DFT (r2SCAN) gives europium orthoarsenate (space group #141) a volume dependence of the magnetic moment, ∂ln m/∂ln V of 0.20 and an incompressibility K of 119 GPa.